Q: What does PBEsol give for RhCuAl6 (P4/mmm)?
A: The lattice constant a is 2.794 Å and the c is 15.32 Å.